TaHf₂C₂N (P3̄m1, no. 164) was studied in DFT (PBEsol), where its average DOS within approximately ±0.2 eV of the Fermi level equals 0.249 states/eV per atom, its G_H equals 202.7 GPa, its E_VRH equals 492.5 GPa, its C11 equals 546.1 GPa, its C12 equals 139.7 GPa and its C13 equals 176.1 GPa. FeTi₂ (I4/mcm, no. 140) was studied in DFT (PBEsol), where its mass density equals 5.834 g/cm3, its mean nearest-neighbour distance equals 2.484 Å, its unit-cell edge length a equals 5.725 Å, its c lattice constant equals 5.265 Å and its Ti-site bond length averaged over the 4 nearest neighbours equals 2.484 Å.